Ti3S2Se4 [P3m1] | optB88-vdW (remark: doubtful: it includes the strain energy of another functional's geometry) | heat of formation: -1.3 eV atom⁻¹
SrPt2Au3 [P6/mmm, No. 191] | LDA (remark: doubtful: it includes the strain energy of another functional's geometry) | heat of formation: -0.4 eV atom⁻¹
BaZn2AlSn [I4mm, No. 107] | optPBE-vdW | heat of formation: -0.4 eV atom⁻¹
W2Cr3Fe [Amm2] | optB88-vdW (remark: doubtful: it includes the strain energy of another functional's geometry) | heat of formation: 0.1 eV atom⁻¹
La5Ag [P4/mmm, No. 123] | r2SCAN | heat of formation: -0.1 eV atom⁻¹
Ca4O4Br3Cl [Cm] | r²SCAN+D3(BJ) | heat of formation: -2.4 eV atom⁻¹
HfZrTiN3 [P3m1, No. 156] | HSE06 (remark: doubtful: it includes the strain energy of another functional's geometry) | heat of formation: -1.8 eV atom⁻¹
Fe3PdP [Pm-3m, No. 221] | HSE06 (remark: doubtful: it includes the strain energy of another functional's geometry) | heat of formation: 0.1 eV atom⁻¹
Ir2CuTa [Fm-3m, No. 225] | MS0 | heat of formation: -0.4 eV atom⁻¹
InGaAl3As5 [Imm2, No. 44] | PBEsol | heat of formation: -0.3 eV atom⁻¹
PtRuAl2 [Fm-3m, No. 225] | RPA@r²SCAN (remark: doubtful: it includes the strain energy of another functional's geometry) | heat of formation: -0.9 eV atom⁻¹
La3Zn [P4/mmm] | r2SCAN | heat of formation: -0.2 eV atom⁻¹
CaIn4Zn2 [I4/mmm, No. 139] | MACE-MPA-0 (machine-learned potential) | heat of formation: -0.1 eV atom⁻¹
Rh3Ga [P63/mmc] | PET-MAD-S 1.6 (machine-learned potential) | heat of formation: -0.3 eV atom⁻¹
scandium oxide [C2/m, No. 12] | HSE06 | heat of formation: -3.7 eV atom⁻¹; vs expt.: Sc2O3 (Ia-3): formation enthalpy -1908 kJ/mol
CdAl2O4 [P-42m] | r²SCAN+D3(BJ) (remark: doubtful: it includes the strain energy of another functional's geometry) | heat of formation: -2.6 eV atom⁻¹; vs expt.: CdAl2O4 (phase not stated): formation enthalpy -458.8 kcal/mol (298 K)
AuAlSiSe4 [I-4, No. 82] | AM05 | heat of formation: -0.4 eV atom⁻¹
NiAg2 [I4/mmm] | PET-OMat-S (machine-learned potential) | heat of formation: 0.2 eV atom⁻¹
CaAg2In [P4/mmm, No. 123] | GAM | heat of formation: -0.1 eV atom⁻¹
LuPdSn [P-62m, No. 189] | MS1 (remark: doubtful: it includes the strain energy of another functional's geometry) | heat of formation: -1.0 eV atom⁻¹
Hg3Ga3Te2SeI3 [P31m, No. 157] | r²SCAN+D3(BJ) | heat of formation: -0.5 eV atom⁻¹
Ca4CdCuO6 [C2/m, No. 12] | r2SCAN | heat of formation: -2.4 eV atom⁻¹
M'-type lutetium tantalate | r2SCAN | heat of formation: -3.5 eV atom⁻¹
ZnIn2HfO6 [R3, No. 146] | r²SCAN+D3(BJ) | heat of formation: -2.3 eV atom⁻¹
Cs2NaIrCl6 [P-3m1, No. 164] | r2SCAN | heat of formation: -1.7 eV atom⁻¹
Sc6InN7 [I4/mmm, No. 139] | r2SCAN | heat of formation: -1.9 eV atom⁻¹
TaNi5Al4 [P4/mmm, No. 123] | PET-OMat-S (machine-learned potential) | heat of formation: -0.6 eV atom⁻¹
WHfSi2 [P21/m, No. 11] | PBEsol | heat of formation: -0.5 eV atom⁻¹
LiIn2BiS2 [I-4m2, No. 119] | LAK (remark: doubtful: it includes the strain energy of another functional's geometry) | heat of formation: -0.8 eV atom⁻¹
SnBi2S2Te2 [R3m, No. 160] | r2SCAN (remark: doubtful: it includes the strain energy of another functional's geometry) | heat of formation: -0.3 eV atom⁻¹
PbGeCl2I2 [P-1] | LDA (remark: doubtful: it includes the strain energy of another functional's geometry) | heat of formation: -0.9 eV atom⁻¹
ZrAuCl6 [P-1, No. 2] | MS-B86bl (remark: doubtful: it includes the strain energy of another functional's geometry) | heat of formation: -1.0 eV atom⁻¹